| Formula | Space group | System | Method | Remark | Result |
|---|---|---|---|---|---|
| GaSb-I | - | H atom occupying a Sb lattice site (H_Sb), neutral, H relaxed off-center, resembling a vacancy-interstitial pair | PBEsol (partly with r2SCAN force constants) + T-matrix and Boltzmann transport | the same calculation in r2SCAN missed its lab check; from a small supercell, whose images affect the defect strongly; the host's gap nearly or wholly closes in this functional; rough, as an atom is too loosely held to be harmonic | n_defect for a 10% reduction in κL at 300 K 7.7e+17 per cm³; n_defect for a 50% reduction in κL at 300 K 1.5e+19 per cm³ |
| tetragonal rutile SnO₂ | - | Mg at an interstitial site (Mgᵢ), q = +2, without phonon-carrier scattering, orientational average | HSE06 (partly with r2SCAN force constants) + T-matrix and Boltzmann transport | the same calculation in r2SCAN missed its lab check on dopants that give free carriers; the defect's scattering is probably a little low | n_defect for a 10% reduction in κL at 300 K 1.9e+19 per cm³; n_defect for a 50% reduction in κL at 300 K 2.8e+20 per cm³ |
| wurtzite zinc oxide | - | substitutional K on the Zn site, q = -1, w/o free-carrier scattering, directional avg. | r2SCAN + T-matrix and Boltzmann transport | this method missed its lab check on dopants that give free carriers; the defect's scattering is probably a little low | n_defect for a 10% reduction in κL at 300 K 1.2e+19 per cm³; n_defect for a 50% reduction in κL at 300 K 2.1e+20 per cm³ |
| cubic diamond (C) | - | F at an interstitial site (Fᵢ), -1 charge state, excluding phonon scattering by free carriers | HSE06 (partly with r2SCAN force constants) + T-matrix and Boltzmann transport | the same calculation in r2SCAN missed its lab check on dopants that give free carriers; may not be converged in the phonon mesh; from a small supercell, whose images affect the defect strongly; rough, as an atom is too loosely held to be harmonic | n_defect for a 10% reduction in κL at 300 K 3.3e+18 per cm³; n_defect for a 50% reduction in κL at 300 K 5.2e+19 per cm³ |
| GaInZnO₄ | R3m | Be atom occupying a Zn lattice site (Be_Zn), ordered structure, neutral defect, directionally averaged | HSE06 (partly with r2SCAN force constants) + T-matrix and Boltzmann transport | the same calculation in r2SCAN missed its lab check; the real, disordered material conducts heat much less well | n_defect for a 10% reduction in κL at 300 K 1e+20 per cm³ |
| wurtzite AlN | - | Ni at an interstitial site (Niᵢ), charge state +1, 1 unpaired electron, free-carrier scattering neglected, directionally averaged | PBEsol (partly with r2SCAN force constants) + T-matrix and Boltzmann transport | the same calculation in r2SCAN missed its lab check on dopants that give free carriers; the defect's scattering is probably a little low; leaves out scattering by the defect's spin or reorientation; sensitive to a small gap between the defect's levels | n_defect for a 10% reduction in κL at 300 K 2.5e+18 per cm³; n_defect for a 50% reduction in κL at 300 K 3.9e+19 per cm³ |